F/a-HfO2 at 6.7 F atoms nm⁻², surface Hf atom (bonded to 3 O, 3 F and H, and to C and Zn of the adsorbate; 2.6 Å below the adsorbate-free surface's top heavy atom) beside intact adsorbed ZnEt2, θ = 0.84 nm⁻² by PBEsol ΔSCF on r²SCAN+rVV10 geometries (remark: its lab check passed, but had no case like this; one small patch, and a learned potential made the glass; the surface is metastable, as it has a lower form; a bond of the surface opens; less sure for a transition metal in a compound) -> core-level Hf 4f7/2 binding-energy shift (relative to the substrate's own line) 0.52 eV